Ba₂Ag₂PBi in P6̄m2, No. 187 / PBE+D3 (remark: doubtful: it includes the strain energy of another functional's geometry) / enthalpy of formation -0.7 eV atom⁻¹
HfTiZr3N5 in Imm2 / revPBE / enthalpy of formation -1.8 eV atom⁻¹
Nb₂C in P3̄m1, No. 164 / DFT (PBEsol) / enthalpy of formation -0.6 eV atom⁻¹ [experiment: Nb2C (phase not stated): formation enthalpy = -195 kJ/mol, or -0.6737 eV/atom (298 K)]
Ca4IBr7 in Cm / PET-OMat-S (machine-learned potential) / enthalpy of formation -2.1 eV atom⁻¹